DFT results

With r2SCAN+rVV10, we obtain for the interface between Ni(001) and Pb-terminated PbTiO3(100) a spacing of 2.12 Å.

Calculations on the interface between Au(111) and CdF2(111) with r2SCAN+rVV10 yield a spacing of 2.44 Å.

Calculations on the interface between Rh(111) and quartz-structured GeO2(0001) with r2SCAN+rVV10 yield a spacing of 2.65 Å.

Calculations on the interface between Sb(0001) and O-terminated PdCoO2(0001) with r2SCAN+rVV10 yield a spacing of 1.98 Å.

With r2SCAN+rVV10, we obtain for Ti(0001) on NaCl(001) (rock salt structure) a spacing of 1.97 Å.

With r2SCAN+rVV10, we obtain for the interface between Pd(001) and AlPO4(10−12) a spacing of 1.78 Å.

Calculations on the interface between CuPd(110) and Ti-terminated PbTiO3(100) with r2SCAN+rVV10 yield a spacing of 2.19 Å.

Calculations on Cu(001) on MgTiO3(0001) (ilmenite structure) with r2SCAN+rVV10 yield a spacing of 2.10 Å.

Calculations on the interface between CuAu(101) and La2O3(0001) with r2SCAN+rVV10 yield a spacing of 2.34 Å.

Calculations on the interface between Pt(111) and ZnAl2O4(001) with r2SCAN+rVV10 yield a spacing of 1.75 Å.

Calculations on the interface between Al3Sc(111) and K-terminated KMgF3(001) with r2SCAN+rVV10 (remark: the interface didn't stay intact) yield a spacing of 2.52 Å.

Calculations on Al(111) on Ta2O5(111) (B-type pentoxide structure) with r2SCAN+rVV10 yield a spacing of 1.76 Å.

With r2SCAN+rVV10, we obtain for the interface between Pd(111) and Y2Si2O7(111) a spacing of 1.78 Å.

Calculations on the interface between Co(0001) and Zr-terminated CaZrO3(010) with r2SCAN+rVV10 yield a spacing of 1.60 Å.

With r2SCAN+rVV10, we obtain for the interface between Ni(001) and diamond-structured C(111) a spacing of 1.77 Å.

Calculations on the interface between Pb(001) and zinc blende-structured SiC(110) with r2SCAN+rVV10 yield a spacing of 2.09 Å.